Calculated properties

Calculations on Ta3Nb3S4O4 [Pm] with PBEsol (remark: doubtful: the cell and its end members may not have kept one structure) yield an energy of mixing from Nb3S2O2 and Ta3S2O2 in the Pm structure of 3.272 meV/atom.